Computed values

PBEsol on HSE06 geometries run on HfZrO4 (Pc), La on Zr's site next to W on Hf's site, polar orthorhombic phase, Hf and Zr in alternate (001) planes, charge -2, spin 3/2, about C1 symmetry, nucleus: Zr with 7 O at 2.05 to 2.25 Å, 3.38 Å from the atom with the most spin (remark: hardly checked against measurements for such a metal; the isotropic part lacks core polarization) finished: Zr-91 spin-dipolar hyperfine constant A_dip (A∥ = A_iso + 2A_dip) = 0.27 MHz